Relaxed structures from a DFT study of Cu on Al's site at the Al core of the 30° Shockley partial in AlP (F-43m)

They can include metastable forms and reference structures, such as a clean host or a free molecule. Learned potentials proposed many of the starting structures, and made any amorphous part.

The defect in the dipole's cell (Al287CuP288, charge +2), relaxed in r2SCAN:
576
Lattice="20.7067 -18.9869 0.9243 19.6401 18.9869 -0.847 0 0 15.4947" pbc="T T T"
P 12.064 9.075 -0.354
Al 14.312 9.87 -0.256
Al 27.741 9.871 -0.299
P 14.33 12.257 -0.256
P 16.6 5.923 -0.189
Al 18.841 6.704 -0.153
Al 25.544 6.714 -0.198
P 18.813 9.075 -0.183
P 25.517 9.077 -0.219
Al 21.051 9.859 -0.175
P 21.051 12.23 -0.158
Al 16.584 13.035 -0.18
Al 23.284 13.016 -0.182
P 21.161 2.753 -0.056
Al 23.382 3.547 -0.072
Al 16.67 3.555 -0.115
P 23.322 5.914 -0.145
P 16.635 15.416 -0.122
P 23.304 15.387 -0.119
Al 18.893 16.209 -0.084
P 12.536 -0.445 0.131
P 19.067 -0.399 0.071
P 25.764 -0.415 0.118
Al 14.7 0.402 0.051
Al 21.295 0.386 0.073
Al 27.954 0.413 0.05
P 16.967 -3.553 0.2
P 23.706 -3.568 0.221
Al 19.196 -2.767 0.176
Al 12.558 -2.818 0.272
Al 25.943 -2.784 0.26
P 28.287 -6.723 0.39
Al 10.36 -6.076 0.442
P 10.397 -3.752 0.448
P 30.548 -3.507 0.404
Al 30.531 -5.908 0.481
P 8.102 -6.762 0.568
Al 5.881 -2.799 0.671
Al 32.818 -2.781 0.705
P 5.926 -0.416 0.804
P 33.05 -0.39 0.933
Al 3.768 0.424 0.898
P 39.739 -0.398 0.967
Al 37.509 0.406 0.983
P 4.084 2.778 1.142
Al 6.362 3.545 1.216
Al 31.021 0.627 1.291
Al 33.338 3.639 1.331
P 6.416 5.917 1.324
P 33.351 5.988 1.42
Al 8.678 6.673 1.505
P 9.251 -0.594 1.608
P 11.031 2.711 1.611
P 31.101 2.91 1.56
Al 28.88 6.766 1.619
P 28.872 9.119 1.627
Al 10.938 9.878 1.564
Al 13.271 3.543 1.732
P 13.215 5.914 1.657
P 26.671 5.938 1.738
Al 15.461 6.707 1.732
P 15.443 9.084 1.694
Al 17.689 9.866 1.746
Al 24.4 9.859 1.726
P 24.395 12.226 1.742
P 17.802 2.759 1.846
Al 26.706 3.574 1.795
P 19.968 5.914 1.794
Al 22.2 6.702 1.79
P 22.17 9.071 1.761
P 17.7 12.243 1.759
Al 19.943 13.029 1.783
P 19.99 15.404 1.847
Al 22.231 16.205 1.839
P 24.506 2.754 1.877
Al 20.036 3.546 1.869
P 15.732 -0.398 2.042
P 22.432 -0.41 2.027
Al 11.359 0.382 1.984
Al 17.956 0.395 2.009
Al 24.645 0.39 2.031
P 18.072 -16.214 2.07
Al 20.318 -15.416 2.051
P 20.386 -13.045 2.145
P 20.331 -3.56 2.122
Al 15.856 -2.766 2.14
Al 22.564 -2.779 2.139
P 29.111 -0.397 2.067
Al 22.631 -12.258 2.163
Al 15.945 -12.226 2.193
P 15.941 -9.863 2.234
P 22.653 -9.884 2.2
Al 18.176 -9.08 2.195
Al 24.899 -9.103 2.25
P 18.152 -6.713 2.188
P 24.894 -6.725 2.232
Al 20.387 -5.93 2.179
P 13.638 -3.569 2.23
P 27.108 -3.56 2.232
Al 13.678 -5.939 2.264
Al 27.139 -5.943 2.305
Al 9.224 -2.899 2.298
Al 29.355 -2.775 2.287
P 29.405 -9.923 2.392
Al 11.469 -9.101 2.368
P 11.456 -6.743 2.403
P 31.661 -6.714 2.444
Al 6.982 -5.983 2.515
Al 33.917 -5.945 2.602
P 6.997 -3.618 2.559
Al 7.238 0.392 2.613
P 33.96 -3.554 2.655
Al 36.234 -2.783 2.747
P 2.72 -0.405 2.837
P 36.389 -0.402 2.917
Al 0.505 0.405 2.866
Al 34.205 0.457 2.92
P 7.542 2.712 3.138
P 34.386 2.803 3.256
Al 32.248 6.751 3.387
Al 9.825 3.454 3.483
Al 29.983 3.643 3.541
P 9.817 5.849 3.469
P 30.013 5.986 3.536
P 12.063 9.072 3.522
Al 12.063 6.682 3.573
Al 14.312 9.865 3.621
Al 27.752 9.88 3.576
P 14.33 12.25 3.625
P 14.409 2.752 3.708
P 16.594 5.915 3.684
P 23.328 5.917 3.73
Al 18.836 6.702 3.72
Al 25.55 6.717 3.679
P 18.813 9.076 3.687
P 25.526 9.083 3.656
Al 21.051 9.864 3.697
P 21.06 12.239 3.712
Al 16.583 13.027 3.697
Al 23.296 13.03 3.689
P 23.35 15.408 3.749
P 21.171 2.755 3.819
P 27.819 2.783 3.751
Al 16.658 3.543 3.762
Al 23.391 3.55 3.807
P 16.633 15.406 3.759
Al 18.887 16.202 3.793
P 19.103 -0.403 3.945
Al 14.545 0.392 3.944
P 21.42 -16.212 3.982
Al 16.989 -15.4 4.025
Al 23.674 -15.418 4.006
P 12.283 -0.41 4.049
P 25.787 -0.416 3.992
Al 21.32 0.389 3.953
Al 27.969 0.437 3.975
P 17.038 -13.032 4.119
P 23.745 -13.047 4.102
Al 19.278 -12.244 4.09
P 19.289 -9.873 4.129
Al 21.53 -9.09 4.133
P 21.514 -6.717 4.123
Al 17.035 -5.93 4.127
P 16.984 -3.562 4.073
P 23.708 -3.566 4.095
Al 19.209 -2.771 4.051
Al 25.947 -2.788 4.142
Al 25.998 -12.266 4.175
P 26.029 -9.888 4.199
Al 14.829 -9.088 4.184
P 14.807 -6.724 4.184
Al 23.756 -5.94 4.156
Al 12.493 -2.775 4.151
P 12.601 -9.887 4.271
Al 28.28 -9.109 4.306
P 28.289 -6.718 4.265
Al 10.306 -5.917 4.324
P 10.258 -3.511 4.335
P 30.552 -3.496 4.282
P 8.096 -6.742 4.443
Al 30.534 -5.907 4.355
Al 5.953 -2.793 4.537
Al 32.833 -2.79 4.598
P 6.213 -0.417 4.627
Al 3.946 0.393 4.738
P 33.076 -0.396 4.851
P 39.721 -0.406 4.854
Al 37.516 0.411 4.884
P 4.113 2.761 5.002
Al 6.379 3.535 5.071
Al 33.361 3.65 5.243
P 6.425 5.911 5.185
P 33.358 5.995 5.313
Al 31.114 0.63 5.448
Al 8.682 6.675 5.371
Al 10.938 9.882 5.438
P 10.986 2.681 5.51
P 31.124 2.919 5.486
P 13.203 5.895 5.535
Al 28.894 6.737 5.501
P 28.878 9.096 5.493
Al 13.247 3.517 5.615
P 26.676 5.933 5.614
Al 15.454 6.693 5.605
P 15.441 9.071 5.566
P 22.166 9.07 5.633
Al 17.688 9.859 5.619
Al 24.396 9.856 5.597
P 17.704 12.235 5.631
P 24.388 12.222 5.617
P 17.806 2.76 5.716
Al 20.038 3.547 5.74
Al 26.715 3.572 5.698
P 19.967 5.915 5.665
Al 22.198 6.702 5.662
Al 19.946 13.026 5.654
P 19.999 15.401 5.713
Al 22.238 16.208 5.698
P 24.516 2.751 5.756
P 18.07 -16.209 5.949
Al 20.315 -15.41 5.927
P 15.747 -0.405 5.853
P 22.452 -0.407 5.911
Al 17.965 0.394 5.852
Al 24.673 0.388 5.924
P 20.384 -13.04 6.019
Al 22.627 -12.249 6.038
P 20.335 -3.557 6.002
Al 15.856 -2.772 5.996
Al 22.569 -2.777 6.017
P 29.129 -0.397 5.958
Al 15.953 -12.221 6.076
P 15.944 -9.86 6.116
P 22.653 -9.877 6.073
Al 18.179 -9.078 6.073
Al 24.9 -9.098 6.126
P 18.154 -6.71 6.068
P 24.896 -6.721 6.106
Al 13.68 -5.948 6.12
Al 20.389 -5.928 6.056
P 13.638 -3.58 6.061
P 27.114 -3.557 6.11
Al 11.239 0.372 6.067
Al 11.47 -9.113 6.209
P 11.458 -6.755 6.206
Al 27.141 -5.941 6.182
Al 29.362 -2.781 6.18
P 29.406 -9.921 6.263
P 31.661 -6.708 6.321
Al 6.974 -5.989 6.398
Al 9.195 -2.893 6.397
Al 33.919 -5.946 6.483
P 6.973 -3.63 6.47
P 33.964 -3.556 6.545
Al 36.239 -2.785 6.63
P 2.759 -0.4 6.642
Al 0.544 0.406 6.7
Al 7.113 0.414 6.7
P 36.4 -0.405 6.812
Al 34.216 0.458 6.862
P 7.502 2.748 7.032
P 9.204 -0.585 7.076
P 34.397 2.806 7.159
P 9.809 5.862 7.344
Al 32.244 6.772 7.277
Al 9.8 3.473 7.37
P 30.021 5.973 7.429
Al 12.059 6.685 7.446
P 12.063 9.073 7.394
Al 27.742 9.867 7.437
Al 30.014 3.618 7.496
P 25.517 9.073 7.526
Al 14.315 9.858 7.493
P 14.339 12.239 7.496
P 14.433 2.755 7.578
P 27.838 2.781 7.642
Al 16.669 3.555 7.632
P 16.599 5.923 7.557
P 23.323 5.913 7.601
Al 18.84 6.705 7.593
Al 25.545 6.71 7.554
P 18.811 9.075 7.562
Al 21.049 9.86 7.571
P 21.049 12.231 7.588
Al 16.591 13.022 7.569
Al 23.281 13.018 7.564
P 16.652 15.399 7.63
P 23.302 15.389 7.626
P 21.166 2.752 7.692
Al 23.388 3.545 7.683
Al 18.907 16.203 7.665
P 21.433 -16.211 7.847
P 19.076 -0.398 7.82
Al 14.698 0.401 7.798
Al 21.307 0.386 7.827
Al 16.997 -15.398 7.912
Al 23.686 -15.417 7.866
P 16.968 -3.553 7.947
Al 19.198 -2.766 7.925
P 12.534 -0.446 7.877
P 25.834 -0.406 7.881
Al 28.036 0.441 7.912
P 17.045 -13.031 7.998
P 23.751 -13.046 7.967
Al 26.005 -12.274 8.042
Al 19.283 -12.242 7.967
P 19.295 -9.872 8.004
Al 21.534 -9.087 8.009
P 21.52 -6.715 7.998
Al 17.026 -5.923 8.002
Al 23.76 -5.934 8.031
P 23.717 -3.56 7.97
Al 12.557 -2.819 8.018
Al 25.956 -2.779 8.025
P 12.585 -9.855 8.149
P 26.032 -9.893 8.071
Al 14.821 -9.077 8.062
P 14.794 -6.71 8.061
P 28.291 -6.717 8.14
Al 28.282 -9.11 8.18
Al 10.358 -6.077 8.187
Al 30.535 -5.897 8.235
P 10.395 -3.753 8.193
P 30.556 -3.487 8.171
P 8.101 -6.766 8.308
Al 5.879 -2.797 8.416
Al 32.842 -2.762 8.488
P 5.925 -0.414 8.548
Al 3.767 0.426 8.643
P 39.795 -0.406 8.715
Al 37.585 0.406 8.746
P 33.052 -0.377 8.753
P 4.083 2.78 8.886
Al 6.361 3.545 8.962
P 6.416 5.917 9.07
Al 33.353 3.645 9.151
P 33.363 5.995 9.188
Al 8.678 6.673 9.252
Al 10.937 9.879 9.311
P 9.249 -0.594 9.352
P 11.03 2.71 9.357
P 31.143 2.881 9.432
P 13.214 5.913 9.404
Al 28.879 6.773 9.362
P 15.444 9.078 9.444
P 28.87 9.125 9.36
Al 13.27 3.541 9.479
P 19.966 5.916 9.539
P 26.674 5.934 9.484
Al 15.461 6.703 9.48
Al 22.198 6.703 9.535
P 22.169 9.072 9.506
Al 17.69 9.862 9.496
Al 24.399 9.86 9.47
P 17.703 12.237 9.511
P 24.393 12.227 9.486
Al 19.945 13.026 9.533
P 17.801 2.76 9.592
P 24.515 2.753 9.627
Al 20.035 3.547 9.614
Al 26.719 3.569 9.586
P 19.995 15.4 9.599
Al 22.234 16.203 9.589
Al 11.357 0.381 9.73
P 18.092 -16.212 9.825
Al 20.332 -15.412 9.8
P 15.732 -0.397 9.787
P 22.458 -0.405 9.774
Al 17.955 0.396 9.753
Al 24.683 0.389 9.797
P 20.393 -13.041 9.893
Al 22.636 -12.254 9.911
P 22.657 -9.88 9.947
Al 18.181 -9.076 9.944
P 18.156 -6.708 9.935
Al 20.391 -5.925 9.927
P 20.337 -3.556 9.868
Al 15.856 -2.765 9.886
Al 22.571 -2.773 9.889
P 29.176 -0.38 9.899
Al 15.954 -12.219 9.952
P 15.947 -9.857 9.984
Al 24.902 -9.098 9.998
P 24.898 -6.721 9.98
Al 13.678 -5.937 10.011
P 13.637 -3.568 9.976
P 27.115 -3.553 9.988
Al 9.222 -2.899 10.043
Al 31.29 0.604 9.97
P 29.405 -9.923 10.14
Al 11.468 -9.096 10.115
P 11.455 -6.739 10.148
Al 27.142 -5.935 10.057
Al 29.361 -2.759 10.074
P 31.661 -6.713 10.194
Al 6.981 -5.982 10.256
Al 33.921 -5.958 10.349
P 6.995 -3.617 10.304
P 33.978 -3.581 10.405
Al 7.235 0.392 10.361
Al 36.249 -2.8 10.497
P 2.737 -0.408 10.588
Al 0.527 0.404 10.625
P 36.494 -0.43 10.662
Al 34.328 0.408 10.683
P 7.541 2.712 10.885
P 34.428 2.779 11.033
Al 32.243 6.774 11.145
Al 9.824 3.453 11.23
P 9.817 5.848 11.216
P 29.998 6.051 11.284
Al 12.062 6.681 11.32
P 12.063 9.07 11.268
Al 27.748 9.89 11.313
Al 30.007 3.714 11.36
P 16.594 5.915 11.433
Al 25.549 6.721 11.423
P 18.814 9.075 11.437
P 25.524 9.087 11.399
Al 14.312 9.86 11.37
Al 21.052 9.863 11.445
P 14.333 12.242 11.375
Al 16.584 13.021 11.448
Al 23.298 13.03 11.438
P 14.409 2.752 11.455
P 27.847 2.781 11.512
Al 16.657 3.543 11.509
P 23.327 5.919 11.473
Al 18.836 6.702 11.468
P 21.062 12.238 11.462
P 16.638 15.397 11.515
P 23.351 15.407 11.5
Al 18.89 16.198 11.545
P 21.168 2.756 11.562
Al 23.388 3.551 11.552
P 21.429 -16.212 11.732
P 19.102 -0.401 11.686
Al 14.544 0.393 11.69
Al 21.319 0.39 11.69
Al 17.004 -15.398 11.783
Al 23.68 -15.417 11.755
Al 19.286 -12.24 11.839
P 16.986 -3.558 11.819
P 23.713 -3.56 11.843
Al 19.21 -2.768 11.797
P 12.282 -0.409 11.796
P 25.826 -0.397 11.758
Al 28.05 0.423 11.84
P 17.052 -13.029 11.871
P 23.748 -13.046 11.85
Al 25.999 -12.267 11.922
P 19.295 -9.869 11.877
P 26.029 -9.889 11.946
Al 14.832 -9.077 11.933
Al 21.534 -9.086 11.881
P 14.81 -6.715 11.93
P 21.518 -6.713 11.871
Al 17.038 -5.925 11.874
Al 23.759 -5.934 11.904
Al 12.493 -2.773 11.897
Al 25.952 -2.769 11.9
P 12.604 -9.866 12.018
P 28.288 -6.721 12.012
P 30.547 -3.503 12.044
Al 28.279 -9.109 12.054
Al 10.305 -5.912 12.069
Al 30.529 -5.899 12.105
P 10.257 -3.507 12.081
P 8.094 -6.734 12.184
Al 5.954 -2.795 12.286
Al 32.819 -2.74 12.298
P 6.216 -0.418 12.378
P 32.941 -0.362 12.411
Al 3.949 0.391 12.494
P 39.743 -0.412 12.612
Al 37.542 0.404 12.645
P 4.114 2.76 12.754
Al 6.38 3.534 12.82
P 6.425 5.91 12.933
Cu 31.076 0.701 12.972
Al 33.299 3.662 12.974
P 33.368 6.013 13.053
Al 8.682 6.674 13.119
P 31.117 2.911 13.211
Al 28.875 6.783 13.239
P 28.868 9.134 13.239
Al 10.939 9.881 13.183
P 10.986 2.681 13.258
P 13.203 5.895 13.282
P 15.441 9.072 13.318
Al 24.399 9.857 13.344
Al 13.248 3.517 13.363
Al 26.71 3.575 13.428
P 19.968 5.915 13.413
P 26.67 5.942 13.357
Al 15.454 6.695 13.355
Al 22.2 6.702 13.408
P 22.169 9.07 13.381
Al 17.688 9.859 13.37
P 17.704 12.235 13.384
P 24.39 12.222 13.366
Al 19.947 13.025 13.404
Al 22.238 16.207 13.449
P 17.805 2.76 13.462
P 24.506 2.756 13.498
Al 20.037 3.547 13.485
P 19.998 15.4 13.467
P 15.747 -0.403 13.599
P 22.431 -0.408 13.649
Al 17.964 0.395 13.596
Al 24.648 0.389 13.649
P 18.089 -16.214 13.701
Al 20.326 -15.411 13.679
P 20.333 -3.557 13.748
Al 15.857 -2.77 13.743
P 20.389 -13.04 13.769
Al 15.954 -12.211 13.82
Al 22.63 -12.249 13.786
P 22.654 -9.877 13.821
Al 18.182 -9.073 13.82
P 18.155 -6.706 13.815
Al 20.39 -5.927 13.803
P 13.639 -3.575 13.808
Al 22.565 -2.776 13.761
P 29.26 -0.36 13.778
Al 11.24 0.372 13.815
P 15.949 -9.85 13.862
Al 24.899 -9.099 13.873
P 24.895 -6.724 13.854
Al 13.682 -5.942 13.867
Al 27.139 -5.936 13.927
P 27.115 -3.56 13.855
Al 29.349 -2.712 13.924
P 29.406 -9.923 14.01
Al 11.468 -9.099 13.955
P 11.458 -6.743 13.953
P 31.66 -6.713 14.064
Al 6.977 -5.991 14.147
Al 9.196 -2.893 14.146
Al 33.911 -5.93 14.216
P 6.975 -3.631 14.219
P 33.949 -3.537 14.258
Al 36.22 -2.77 14.364
P 2.756 -0.401 14.399
Al 34.103 0.459 14.442
P 36.328 -0.387 14.52
Al 0.538 0.403 14.463
Al 7.115 0.413 14.451
P 9.206 -0.585 14.827
P 7.503 2.748 14.781
P 34.385 2.79 14.862
Al 32.235 6.783 15.003
Al 9.801 3.473 15.118
Al 29.992 3.683 15.107
P 9.81 5.863 15.092
P 29.999 6.029 15.161
Al 12.06 6.686 15.193
P 14.434 2.756 15.326
P 27.829 2.783 15.367
P 21.435 -16.214 15.602
Al 16.98 -15.407 15.643
Al 23.687 -15.419 15.618
P 17.041 -13.037 15.74
P 23.75 -13.048 15.716
Al 19.278 -12.246 15.713
P 21.516 -6.72 15.745
Al 17.026 -5.922 15.749
Al 26.004 -12.276 15.79
P 19.292 -9.876 15.751
P 26.03 -9.896 15.818
Al 14.821 -9.072 15.806
Al 21.531 -9.091 15.756
P 14.794 -6.707 15.808
Al 23.755 -5.94 15.776
P 12.584 -9.844 15.893
Al 28.28 -9.113 15.926
